According to HSE06, a F interstitial (F<sub>i</sub>) in GaN (charge 0, spin 1/2, about Cs symmetry, nucleus: F with 1 Ga at 1.87 Å and 1 N at 2.14 Å, part of the defect, 2.14 Å from the atom with the most spin) (remark: this charge is never the stable one; in a test radical the isotropic part was over 25% off the all-electron value) has an isotropic ¹⁹F hyperfine coupling constant of 330 MHz and an axial component b of the fluorine-19 hyperfine interaction (A∥ = a<sub>iso</sub> + 2b) of 147 MHz.
At the DD-PBE0 on HSE06 geometries level, substitutional F on the O site (FO) in monoclinic ordered Hf<sub>0.5</sub>Zr<sub>0.5</sub>O<sub>2</sub> [No. 7] (polar orthorhombic phase, Hf and Zr in alternate (001) planes, charge 0, spin 1/2, on the O site with 1 Hf and 2 Zr at a mean 2.11 Å, about C1 symmetry, nucleus: F with 2 Zr at 2.20 to 2.30 Å, 1 Hf at 2.23 Å and 1 O at 2.47 Å, part of the defect, 2.2 Å from the atom with the most spin) shows an isotropic ¹⁹F hyperfine coupling constant of -2.96 MHz, an axial component b of the fluorine-19 hyperfine interaction (A∥ = a<sub>iso</sub> + 2b) of 7.34 MHz and a N↑ − N↓ in the atom's Voronoi cell of 0.017 electrons.
At the DD-PBE0 on HSE06 geometries level, substitutional F on the O site next to a N vacancy (FO–VN) in sinoite (Si<sub>2</sub>N<sub>2</sub>O) (charge -1, spin 1/2, about C1 symmetry, nucleus: F with 1 Si at 1.68 Å, part of the defect, 1.68 Å from the atom with the most spin) shows an isotropic ¹⁹F hyperfine coupling constant of 99.8 MHz, an axial component b of the fluorine-19 hyperfine interaction (A∥ = a<sub>iso</sub> + 2b) of 24.1 MHz and a N↑ − N↓ in the atom's Voronoi cell of 0.018 electrons.
At the r2SCAN on HSE06 geometries level, substitutional C on the O site next to a F interstitial (C<sub>O</sub>–F<sub>i</sub>) in α-quartz SiO<sub>2</sub> [No. 154] (charge 0, spin 1/2, about C1 symmetry, nucleus: F with 1 C at 1.36 Å, part of the defect, 1.36 Å from the atom with the most spin) (remark: in a test radical the isotropic part was over 25% off the all-electron value) shows an isotropic ¹⁹F hyperfine coupling constant of 206 MHz and an axial component b of the fluorine-19 hyperfine interaction (A∥ = a<sub>iso</sub> + 2b) of 223 MHz.
At the HSE06 level, interstitial F next to interstitial H in monoclinic HfO2 [P21/c] (charge +1, spin 1/2, about C1 symmetry, nucleus: F with 2 O at 2.12 to 2.29 Å and 3 Hf at 2.22 to 2.48 Å, part of the defect, 2.12 Å from the atom with the most spin) (remark: in a test radical the isotropic part was over 25% off the all-electron value) shows an isotropic ¹⁹F hyperfine coupling constant of 326 MHz and an axial component b of the fluorine-19 hyperfine interaction (A∥ = a<sub>iso</sub> + 2b) of 154 MHz.
According to r2SCAN on HSE06 geometries, a substitutional As dopant next to a F interstitial (As<sub>Si</sub>–F<sub>i</sub>) in Si (charge +1, spin 1/2, about Cs symmetry, nucleus: F with 2 Si at 1.73 to 1.84 Å, part of the defect, 1.84 Å from the atom with the most spin) (remark: this charge is never the stable one; probably depends on the cell's size; rough, as it's sensitive to the k-mesh; in a test radical the isotropic part was over 25% off the all-electron value) has an isotropic ¹⁹F hyperfine coupling constant of 216 MHz and an axial component b of the fluorine-19 hyperfine interaction (A∥ = a<sub>iso</sub> + 2b) of 6.97 MHz.
According to HSE06, interstitial C next to interstitial F in 4H-SiC [P63mc] (4H polytype, charge -2, spin 1/2, about Cs symmetry, nucleus: F with 4 Si at 1.91 to 2.05 Å, part of the defect, 2.39 Å from the atom with the most spin) (remark: in a test radical the isotropic part was over 25% off the all-electron value) has an isotropic ¹⁹F hyperfine coupling constant of -8.34 MHz and an axial component b of the fluorine-19 hyperfine interaction (A∥ = a<sub>iso</sub> + 2b) of 3.55 MHz.
According to HSE06, a F interstitial next to a F interstitial (F<sub>i</sub>–F<sub>i</sub>) in monoclinic InGaZnO<sub>4</sub> [No. 10] (Ga and Zn ordered in rows, charge -1, spin 1/2, about Cs symmetry, nucleus: F with 1 Ga at 1.89 Å and 1 Zn at 1.99 Å, part of the defect, 2.61 Å from the atom with the most spin, mean of 2 alike) (remark: this charge is never the stable one; in a test radical the isotropic part was over 25% off the all-electron value) has an isotropic ¹⁹F hyperfine coupling constant of -9.69 MHz and an axial component b of the fluorine-19 hyperfine interaction (A∥ = a<sub>iso</sub> + 2b) of 8.31 MHz.
According to PBEsol on HSE06 geometries, N on O's site next to interstitial F in bixbyite In2O3 [Ia-3] (charge -1, spin 1/2, about C1 symmetry, nucleus: F with 4 In at 2.22 to 2.41 Å and 4 O at 2.44 to 2.53 Å, part of the defect, 4.14 Å from the atom with the most spin) (remark: a lower, rearranged state exists; in a test radical the isotropic part was over 25% off the all-electron value) has an isotropic ¹⁹F hyperfine coupling constant of -4.08 MHz and an axial component b of the fluorine-19 hyperfine interaction (A∥ = a<sub>iso</sub> + 2b) of 0.59 MHz.
At the PBEsol on HSE06 geometries level, a substitutional F dopant (FC) in cubic C [No. 227] (charge +2, spin 1/2, about C3v symmetry, nucleus: F with 1 C at 1.46 Å, part of the defect, 1.95 Å from the atom with the most spin) (remark: in a test radical the isotropic part was over 25% off the all-electron value) shows an isotropic ¹⁹F hyperfine coupling constant of 2913 MHz and an axial component b of the fluorine-19 hyperfine interaction (A∥ = a<sub>iso</sub> + 2b) of 2.77 MHz.
According to PBEsol on HSE06 geometries, substitutional F on the O site next to a Sn vacancy (FO–VSn) in tetragonal rutile SnO<sub>2</sub> (charge -2, spin 1/2, about C1 symmetry, nucleus: F with 2 Sn at 2.05 to 2.07 Å, part of the defect, 4.54 Å from the atom with the most spin) (remark: in a test radical the isotropic part was over 25% off the all-electron value) has an isotropic ¹⁹F hyperfine coupling constant of -0.31 MHz and an axial component b of the fluorine-19 hyperfine interaction (A∥ = a<sub>iso</sub> + 2b) of 0.75 MHz.
According to HSE06, a F interstitial next to a H interstitial (F<sub>i</sub>–H<sub>i</sub>) in m-ZrO<sub>2</sub> (charge +1, spin 1/2, about C1 symmetry, nucleus: F with 2 O at 2.14 to 2.31 Å and 3 Zr at 2.25 to 2.47 Å, part of the defect, 2.14 Å from the atom with the most spin) (remark: in a test radical the isotropic part was over 25% off the all-electron value) has an isotropic ¹⁹F hyperfine coupling constant of 314 MHz and an axial component b of the fluorine-19 hyperfine interaction (A∥ = a<sub>iso</sub> + 2b) of 151 MHz.
According to DD-PBE0 on HSE06 geometries, a vacancy of Ge next to interstitial F in zinc-blende SiGe [F-43m] (an ordered alloy, charge -1, spin 1, about Cs symmetry, nucleus: F with 1 Si at 1.63 Å, part of the defect, 2.84 Å from the atom with the most spin) (remark: rough, as it's sensitive to the k-mesh) has an isotropic ¹⁹F hyperfine coupling constant of -1.16 MHz and an axial component b of the fluorine-19 hyperfine interaction (A∥ = a<sub>iso</sub> + 2b) of -4.88 MHz.
According to PBEsol on HSE06 geometries, substitutional F on the O site (FO) in bixbyite Y<sub>2</sub>O<sub>3</sub> (charge 0, spin 1/2, about C1 symmetry, nucleus: F with 4 Y at 2.33 to 2.60 Å, part of the defect, 2.6 Å from the atom with the most spin) (remark: this charge is never the stable one; in a test radical the isotropic part was over 25% off the all-electron value) has an isotropic ¹⁹F hyperfine coupling constant of 109 MHz and an axial component b of the fluorine-19 hyperfine interaction (A∥ = a<sub>iso</sub> + 2b) of 4.99 MHz.